First-principles data

rhombohedral Ag3 Al6 Ga2 (R3̄m, rhombohedral)
functional: LDA
remark: doubtful
DOS within ~0.4 eV of E_F: 0.337 states/eV per atom